Calculated properties

The point defect Cl_P in Cr₆AlP in Pm3̄ (substitution level 1/4) was studied in PBEsol+DMFT, where its largest lasting moment of a d shell in the paramagnet equals 0.218 μB and its largest instantaneous moment of a d shell equals 2.007 μB.

Ca substituting for Sc in ScCrS3 in R-3 (1 in 6) was studied in PBEsol+DMFT, where its largest lasting moment of a d shell in the paramagnet equals 3.057 μB and its largest instantaneous moment of a d shell equals 3.281 μB.